DFT (r2SCAN) predicts that an O atom (bonded to 3 In; 2.01 Å from the defect) at interstitial H (charge -1; as a hydroxyl; nearest metals In at 2.6 Å, In at 2.7 Å, In at 3.0 Å, In at 3.0 Å and In at 3.1 Å) in amorphous In-Ga-Zn oxide (In:Ga:Zn = 3:1:2) (remark: not checked against measurements; a learned potential made the glass; the structure isn't a minimum in HSE06; it may ionize in a larger cell; metals trap two of the electrons, and in HSE06 such forms are almost never as stable as charge +1; includes a lasting rearrangement of the glass; without the cell's charged background, about 0.2 eV higher per unit of positive charge; with the core hole its sign may differ) has a ΔE_B(O 1s, initial state) with respect to the pristine-film O average of -0.40 eV and an initial-state oxygen 1s core-electron binding energy minus that of the same atom without the defect of 0.01 eV.
DFT (r2SCAN) predicts that an O atom (neighbours Ga at 1.86 Å (which has 3 O), Zn at 1.95 Å (4 O), In at 2.16 Å (5 O); 2.8 Å from the defect) at an O vacancy holding two H (charge 0; as two H on metals; the missing O was bonded to 2 In, 1 Ga and 1 Zn; nearest metals Zn at 2.0 Å, Ga at 2.4 Å, In at 2.5 Å, In at 2.5 Å and Ga at 3.3 Å) in low-density amorphous structure of InGaZnO4 at 4.75 grams per cubic centimetre (remark: not checked against measurements; a learned potential made the glass; with the core hole its sign may differ) has a ΔE_B(O 1s, initial state) with respect to the pristine-film O average of 0.06 eV and an initial-state oxygen 1s core-electron binding energy minus that of the same atom without the defect of 0.21 eV.
DFT (r2SCAN) gives an O atom (bonded to 1 Ga and 3 Zn; 3.37 Å from the defect) at interstitial H (charge +1; as a hydroxyl; nearest metals Ga at 2.3 Å, In at 2.4 Å, Ga at 2.5 Å, Ga at 2.8 Å and In at 3.0 Å) in non-crystalline In–Ga–Zn oxide with [In]:[Ga]:[Zn] = 2:1:1 (remark: not checked against measurements; a learned potential made the glass; without the cell's charged background, about 0.2 eV higher per unit of positive charge; with the core hole its sign may differ) a ΔE_B(O 1s, initial state) with respect to the pristine-film O average of 0.59 eV and an initial-state oxygen 1s core-electron binding energy minus that of the same atom without the defect of 0.06 eV.
DFT (r2SCAN) gives an O atom (of a hydroxyl; neighbours In at 2.25 Å (which has 6 O), Ga at 2.28 Å (5 O), In at 2.29 Å (4 O); H at 1.003 Å; 1.0 Å from the defect) at interstitial H (charge -1; as a hydroxyl; nearest metals In at 2.6 Å, In at 2.6 Å, In at 2.7 Å, Ga at 2.8 Å and Ga at 2.9 Å) in amorphous In-Ga-O with In:Ga = 3:1 (remark: not checked against measurements; a learned potential made the glass; it may ionize in a larger cell; metals trap two of the electrons, and in HSE06 such forms are almost never as stable as charge +1; without the cell's charged background, about 0.2 eV higher per unit of positive charge; with the core hole its sign may differ) a ΔE_B(O 1s, initial state) with respect to the pristine-film O average of 0.66 eV and an initial-state oxygen 1s core-electron binding energy minus that of the same atom without the defect of 0.58 eV.
DFT (r2SCAN) gives an O atom (bonded to 3 In and 1 Zn; 2.61 Å from the defect) at an O vacancy (charge +2; the missing O was bonded to 2 In and 2 Zn; nearest metals Zn at 2.3 Å, In at 2.5 Å, In at 2.7 Å, Zn at 3.1 Å and Zn at 3.2 Å) in amorphous In-Zn-O with In:Zn = 1:1 (remark: not checked against measurements; a learned potential made the glass; without the cell's charged background, about 0.2 eV higher per unit of positive charge; with the core hole its sign may differ) a ΔE_B(O 1s, initial state) with respect to the pristine-film O average of 0.32 eV and an initial-state oxygen 1s core-electron binding energy minus that of the same atom without the defect of 0.22 eV.
DFT (r2SCAN) predicts that an O atom (bonded to 3 In; 3.92 Å from the defect) at interstitial H (charge +1; as a hydroxyl; nearest metals Ga at 2.5 Å, In at 2.5 Å, In at 2.5 Å, Zn at 2.7 Å and In at 3.3 Å) in amorphous In-Ga-Zn oxide (In:Ga:Zn = 4:1:1) (remark: not checked against measurements; a learned potential made the glass; without the cell's charged background, about 0.2 eV higher per unit of positive charge; with the core hole its sign may differ) has a ΔE_B(O 1s, initial state) with respect to the pristine-film O average of -0.35 eV and an initial-state oxygen 1s core-electron binding energy minus that of the same atom without the defect of 0.05 eV.
DFT (r2SCAN) gives an O atom (bonded to 2 In and 2 Zn; 3.29 Å from the defect) at interstitial H (charge +1; as a hydroxyl; nearest metals Zn at 2.4 Å, In at 2.4 Å, In at 2.7 Å, In at 2.8 Å and In at 3.0 Å) in non-crystalline In–Ga–Zn oxide with [In]:[Ga]:[Zn] = 4:2:3 (remark: not checked against measurements; a learned potential made the glass; without the cell's charged background, about 0.2 eV higher per unit of positive charge; with the core hole its sign may differ) a ΔE_B(O 1s, initial state) with respect to the pristine-film O average of -0.23 eV and an initial-state oxygen 1s core-electron binding energy minus that of the same atom without the defect of 0.10 eV.
DFT (r2SCAN) predicts that an O atom (bonded to 3 Ga; 3.48 Å from the defect) at an O vacancy holding two H (charge 0; as two H on metals; the missing O was bonded to 3 Ga; nearest metals Ga at 1.8 Å, Ga at 1.8 Å, Ga at 2.5 Å, Ga at 3.1 Å and Ga at 3.5 Å) in glassy Ga2O3 (remark: not checked against measurements; a learned potential made the glass; with the core hole its sign may differ) has a ΔE_B(O 1s, initial state) with respect to the pristine-film O average of 0.36 eV and an initial-state oxygen 1s core-electron binding energy minus that of the same atom without the defect of 0.07 eV.
DFT (r2SCAN) gives an O atom (bonded to 2 In, 1 Ga and 1 Zn; 3.96 Å from the defect) at interstitial H (charge +1; as a hydroxyl; nearest metals Ga at 2.3 Å, Zn at 2.4 Å, Zn at 2.5 Å, Zn at 2.6 Å and In at 3.1 Å) in non-crystalline In–Ga–Zn oxide with [In]:[Ga]:[Zn] = 1:1:2 (remark: not checked against measurements; a learned potential made the glass; without the cell's charged background, about 0.2 eV higher per unit of positive charge; with the core hole its sign may differ) a ΔE_B(O 1s, initial state) with respect to the pristine-film O average of -0.43 eV and an initial-state oxygen 1s core-electron binding energy minus that of the same atom without the defect of 0.16 eV.
DFT (r2SCAN) gives an O atom (bonded to 3 In and 1 Zn; 3.60 Å from the defect) at interstitial H (charge +1; as a hydroxyl; nearest metals In at 2.5 Å, In at 2.6 Å, In at 2.7 Å, In at 2.9 Å and In at 3.1 Å) in amorphous In-Ga-Zn oxide (In:Ga:Zn = 10:1:1) (remark: not checked against measurements; a learned potential made the glass; includes a lasting rearrangement of the glass; without the cell's charged background, about 0.2 eV higher per unit of positive charge; with the core hole its sign may differ) a ΔE_B(O 1s, initial state) with respect to the pristine-film O average of 0.53 eV and an initial-state oxygen 1s core-electron binding energy minus that of the same atom without the defect of 0.27 eV.
DFT (r2SCAN) predicts that an O atom (bonded to 1 In and 2 Ga; 3.84 Å from the defect) at interstitial H (charge -1; as H on metal; nearest metals In at 1.7 Å, Ga at 2.5 Å, Ga at 2.6 Å, Zn at 3.2 Å and Ga at 3.3 Å) in amorphous In-Ga-Zn oxide (In:Ga:Zn = 2:2:1) (remark: not checked against measurements; a learned potential made the glass; usually not the lowest form at this charge; includes a lasting rearrangement of the glass; without the cell's charged background, about 0.2 eV higher per unit of positive charge; with the core hole its sign may differ) has a ΔE_B(O 1s, initial state) with respect to the pristine-film O average of 0.18 eV and an initial-state oxygen 1s core-electron binding energy minus that of the same atom without the defect of -0.12 eV.